DFT results

| formula | functional | remark | result |
|---|---|---|---|
| Pb3O4(110) (Pbam) covered by CdS(10-10) (P6_3mc) | r2SCAN+rVV10 | - | work of separation (WoS) 0.379 J/m^2; closest atomic contact across the interface 2.23 Å; interface dipole 0.703 eV |
| ScS(100) (Fm-3m) covered by PdCoO2(01-12) (R-3m) | r2SCAN+rVV10 | - | work of separation (WoS) 2.16 J/m^2; closest atomic contact across the interface 1.96 Å; work function of PdCoO2 minus that of ScS 2.25 eV |
| Nb2Se(001) (C2/m) covered by TaS2(0001) (P6_3/mmc) | r2SCAN+rVV10 | - | work of separation (WoS) 1.03 J/m^2; closest atomic contact across the interface 2.67 Å; work function of TaS2 minus that of Nb2Se 2.55 eV |
| NaBr(100) (Fm-3m) covered by AuSn(10-10) (P6_3/mmc), coincidence cell 2 | r2SCAN+rVV10 | this method failed a lab check: work of separation | work of separation (WoS) 0.215 J/m^2 |
| CaO(100) (Fm-3m) covered by YZn(100) (Pm-3m), coincidence cell 2 | r2SCAN+rVV10 | this method failed a lab check: work of separation | work of separation (WoS) 1.58 J/m^2 |
| MgO2H2(0001) (P-3m1) covered by Pd2Si(0001) (P-62m) | r2SCAN+rVV10 | this method failed a lab check: work of separation | work of separation (WoS) 0.473 J/m^2 |
| LiI(100) (Fm-3m) covered by NaF(100) (Fm-3m) | r2SCAN+rVV10 | - | work of separation (WoS) 0.279 J/m^2; closest atomic contact across the interface 1.83 Å; interface dipole -1.68 eV |
| Sb2S3(101) (Pnma) covered by BiOCl(001) (P4/nmm), coincidence cell 2 | r2SCAN+rVV10 | - | work of separation (WoS) 0.215 J/m^2; closest atomic contact across the interface 3.33 Å; interface dipole 0.251 eV |
| RbHgF3(100) (Pm-3m) covered by Pt(100) (Fm-3m) | r2SCAN+rVV10 | this method failed a lab check: work of separation | work of separation (WoS) 1.68 J/m^2 |
| Ag3PSe4(010) (Pmn2_1) covered by ZnSe(111)B (F-43m), coincidence cell 2 | r2SCAN+rVV10 | - | work of separation (WoS) 0.557 J/m^2; closest atomic contact across the interface 2.49 Å; interface dipole 0.500 eV |
| HfN(100) (Fm-3m) covered by PdAs2(100) (Pa-3) | r2SCAN+rVV10 | - | work of separation (WoS) 2.09 J/m^2; closest atomic contact across the interface 2.63 Å; work function of PdAs2 minus that of HfN 3.07 eV |
| CsBr(110) (Pm-3m) covered by Au(100) (Fm-3m), coincidence cell 2 | r2SCAN+rVV10 | this method failed a lab check: work of separation | work of separation (WoS) 0.508 J/m^2 |
| Fm-3m MgO(100) on Pnnm OsSb2(110), fit 3 | r2SCAN+rVV10 | - | work of separation (WoS) 0.404 J/m^2; closest atomic contact across the interface 3.00 Å; interface dipole -0.395 eV |
| FeS2(100) (Pa-3) covered by NaCl(100) (Fm-3m) | r2SCAN+rVV10 | - | work of separation (WoS) 0.509 J/m^2; closest atomic contact across the interface 2.85 Å; interface dipole -0.687 eV |
| Li2Te(110) (Fm-3m) covered by LaBi(100) (Fm-3m) | r2SCAN+rVV10 | this method failed a lab check: work of separation | work of separation (WoS) 0.433 J/m^2 |
| NaRhO2(0001) (R-3m) covered by BeO(0001)A (P6_3mc) | r2SCAN+rVV10 | - | work of separation (WoS) 1.23 J/m^2; closest atomic contact across the interface 1.86 Å; interface dipole 0.768 eV |
| Cu2CdSiS4(110) (Pmn2_1) covered by SnO2(100) (P4_2/mnm) | r2SCAN+rVV10 | - | work of separation (WoS) 0.367 J/m^2; closest atomic contact across the interface 2.18 Å; interface dipole 0.986 eV |
| SrTiO3(110) (Pm-3m) covered by FeCo(110) (Pm-3m) | r2SCAN+rVV10 | this method failed a lab check: work of separation | work of separation (WoS) 1.57 J/m^2 |
| R-3m RbErO2(0001) on P42/mnm SnO2(101) | r2SCAN+rVV10 | - | work of separation (WoS) 0.623 J/m^2; closest atomic contact across the interface 2.97 Å; interface dipole -4.10 eV |
| TiN(100) (Fm-3m) covered by V(100) (Im-3m), coincidence cell 2 | r2SCAN+rVV10 | - | work of separation (WoS) 2.71 J/m^2; closest atomic contact across the interface 2.03 Å; work function of V minus that of TiN 0.945 eV |
| Pm-3m ScF3(100) on I4mm Pb2ZrTiO6(110) [perovskite (100)] | r2SCAN+rVV10 | - | work of separation (WoS) 1.28 J/m^2; closest atomic contact across the interface 1.98 Å; interface dipole 2.67 eV |
| P21/m Ir4Si5(100) on R-3m RbSmO2(0001) | r2SCAN+rVV10 | this method failed a lab check: work of separation | work of separation (WoS) 0.503 J/m^2 |
| AlSb(100) (F-43m) covered by NaBr(100) (Fm-3m), coincidence cell 2 | r2SCAN+rVV10 | - | work of separation (WoS) 0.249 J/m^2; closest atomic contact across the interface 2.53 Å; interface dipole -0.911 eV |
| OsP2(101) (Pnnm) covered by GaAs(100) (F-43m) | r2SCAN+rVV10 | - | work of separation (WoS) 1.85 J/m^2; closest atomic contact across the interface 2.29 Å; interface dipole -0.659 eV |
| ZrO2(100) (Pca2_1) covered by HfO2(001) (P4_2/nmc) | r2SCAN+rVV10 | - | work of separation (WoS) 3.54 J/m^2; closest atomic contact across the interface 2.14 Å; interface dipole 0.401 eV |
| LaOF(001) (P4/nmm) covered by NaF(100) (Fm-3m) | r2SCAN+rVV10 | - | work of separation (WoS) 0.448 J/m^2; closest atomic contact across the interface 2.15 Å; interface dipole -2.41 eV |
| FeP2(101) (Pnnm) covered by Si(100) (Fd-3m) | r2SCAN+rVV10 | - | work of separation (WoS) 2.50 J/m^2; closest atomic contact across the interface 2.22 Å; interface dipole -0.537 eV |
| NaN3(01-12) (R-3m) covered by Ba4Sb2O(001) (I4/mmm) | r2SCAN+rVV10 | - | work of separation (WoS) 0.478 J/m^2; closest atomic contact across the interface 2.84 Å; interface dipole 0.00238 eV |
| Ir(001) on CaZrO3(001) (orthorhombic perovskite structure) | r2SCAN+rVV10 | this method failed a lab check: a work of adhesion's change between two substrates | interfacial cleavage energy 2.10 J/m^2; work of adhesion (limited to the metal's work of cohesion) 2.10 J/m^2; wetting angle 114 deg |
| ZrRu(100) (Pm-3m) covered by WC(10-10) (P-6m2) | r2SCAN+rVV10 | - | work of separation (WoS) 4.88 J/m^2; closest atomic contact across the interface 2.18 Å; work function of WC minus that of ZrRu 1.18 eV |
| Fm-3m TiC(100) on Fd-3m Ge(100) | r2SCAN+rVV10 | this method failed a lab check: work of separation | work of separation (WoS) 1.34 J/m^2 |
| I4/mcm Mo2B(101) on F-43m BAs(110) | r2SCAN+rVV10 | this method failed a lab check: work of separation | work of separation (WoS) 2.94 J/m^2 |